| Crystal | Space group | System | Method | Remark | Result |
|---|---|---|---|---|---|
| SnZn3O4 | P3m1, trigonal | - | DFT-PBE | doubtful: the gap is so narrow that the bands may be inverted | hole mass (harmonic mean over directions) 0.900 m_e |
| Pb2BiNbO6 | Pmm2, orthorhombic | at 2 GPa | rev-vdW-DF2 | doubtful | hole mass (harmonic mean over directions) 1.438 m_e |
| InBN2 | P3m1 | on the lattice of GaBN2 | WC | - | hole mass (harmonic mean over directions) 0.615 m_e |
| ordered Ge0.1Si0.9 | R3m, rhombohedral | - | DFT-PBEsol | - | hole mass (harmonic mean over directions) 0.206 m_e |
| MoS3 | - | 2D sheet | DFT-PBEsol | - | hole mass (harmonic mean over directions) 1.302 m_e |
| wurtzstannite Ag2ZnSnS4 | - | - | r2SCAN+D3(BJ)-ATM | - | hole mass (harmonic mean over directions) 0.436 m_e; energy relative to the I-4 structure 11.09 meV/atom |
| LiF | - | -0.8% uniaxial strain along [001] | WC | doubtful | hole mass (harmonic mean over directions) 2.421 m_e |
| Sb4S2TeSeI4 | Pm, monoclinic | +1.2% shear strain between [010] and [100] | PBE+D3(BJ) | - | hole mass (harmonic mean over directions) 1.559 m_e; energy relative to the unstrained cell 0.087 meV/atom; shear stress 0.079 GPa |
| LaTa3O9 | C2/m | +2% uniaxial strain along [010] | DFT-r2SCAN | doubtful | hole mass (harmonic mean over directions) 1.655 m_e |
| SnGeSSe | Pmc21 | - | rev-vdW-DF2 | - | hole mass (harmonic mean over directions) 0.387 m_e |
| ScGaN2 | P3m1 | - | DFT-PBE | doubtful | hole mass (harmonic mean over directions) 2.518 m_e |
| orthorhombic SiSe2 | - | - | GLLB-SC | - | hole mass (harmonic mean over directions) 1.392 m_e |
| ordered In0.75Al0.25P0.75As0.25 | P3m1, trigonal | +1.5% uniaxial strain along [0001], other dimensions held | DFT (LDA) | doubtful: the gap is so narrow that the bands may be inverted | hole mass (harmonic mean over directions) 0.086 m_e |
| PbMgSeTe | P3m1 | - | r2SCAN+rVV10 | - | hole mass (harmonic mean over directions) 0.483 m_e |
| La4LuSc3O12 | P-1 | +1.5% shear strain between [010] and [100] | mBJ | - | hole mass (harmonic mean over directions) 1.797 m_e |
| Pb2Cd3S4Se | Imm2, orthorhombic | +1.5% biaxial strain in the (001) plane | DFT-PBEsol | - | hole mass (harmonic mean over directions) 0.953 m_e; energy relative to the unstrained cell 1.017 meV/atom; mean in-plane stress, positive in tension 0.418 GPa |